Computed values

tantalum diboride (TaB$_2$), (11$\bar{2}$0) slab, around 9 angstroms thick, outermost tantalum swapped out for molybdenum by r2SCAN meta-GGA => D(E) averaged from about 0.2 eV below to about 0.2 eV above E$_F$ 0.419 states/eV per atom
NaCl-type cerium monosulfide(1 1 0) surface, t$_{film}$ = 9.9 Å by revPBE => D(E) averaged from about 0.2 eV below to about 0.2 eV above E$_F$ 3.025 states/eV per atom